DFT results

Formula; Symmetry; System; Functional; Remark; Result
AsIn2Sb; P-4m2; -; PBE; -; "lattice parameter a 4.540 angstrom; lattice constant c 6.408 angstrom; density 5.360 g/cc; mean nearest-neighbour distance 2.749 angstrom; minimum distance from Sb to its nearest neighbors 2.840 angstrom; maximum first-shell bond length around antimony 2.840 angstrom"
3R-MoSSe; R3m; -; PBE; -; calculated min. direct gap 1.647 eV
Al4AsP2Sb; Pmm2; (010) biaxial strain, ε = -3%; PBEsol; -; "lattice parameter a 3.904 angstrom; lattice parameter b 8.240 angstrom; lattice constant c 5.511 angstrom; density 3.433 g/cc; mean nearest-neighbour distance 2.400 angstrom; minimum distance from Al to its nearest neighbors 2.359 angstrom"
AlAs3BiIn3; Amm2; -; PET-OMat-S (machine-learned potential); -; lowest optical phonon frequency at Γ (imaginary shown as negative) 18.35 1/cm
wurtzite InP; P6_3mc; (0001) biaxial strain, ε = -1%; GFN1-xTB (tight binding); -; "strain energy 2.126 meV atom⁻¹; direction-averaged in-plane stress σip (positive for tension) -1.289 GPa"
AlTiZr2; R-3m; +0.8% uniaxial deformation along [11-20]; EAM (force field); -; "strain energy 0.197 meV atom⁻¹; uniaxial tensile stress (negative in compression) 0.391 GPa"
FeHSe2; Cmcm; -; TPSS; doubtful: it includes the strain energy of another functional's geometry; formation energy 0.01 eV per atom
Si2Sn; Fm-3m; -; PET-MAD-S 1.6 (machine-learned potential); -; energy relative to the P3m1 phase 735.6 meV atom⁻¹
AgCuNiPt; Pmmm; -; WC; doubtful; max. atomic spin moment ms 0.001 Bohr magnetons
KNbO3; Pm-3m; +1.2% uniaxial deformation along [111]; GW (G₀W₀@PBE); -; calculated band gap Eg 2.33 eV
CaO6PbTi2; P4mm; +2.4% uniaxial deformation along [110]; PBEsol; -; mean transverse strain ε_trans -0.991 %
Hf2O8TiW; Pmmm; -; HSE06; -; net magnetic moment μ 0.17 Bohr magnetons per atom
O5TaV; P2_1/m; (001) biaxial strain, ε = +1.2%; PET-OMAD-S+D3(BJ) (machine-learned potential); -; "strain energy 3.047 meV atom⁻¹; direction-averaged in-plane stress σip (positive for tension) 3.517 GPa"
O6PbSrZr2; Pmm2; -; PBEsol; doubtful; effective mass of electrons 1.13 m_e
Fe11LuMn; Imm2; -; PBE; -; "lattice parameter a 4.663 angstrom; lattice parameter b 8.281 angstrom; lattice constant c 8.445 angstrom"
Ge2C; P-3m1; -; GFN1-xTB (tight binding); -; volume per atom 16.7 Å3/atom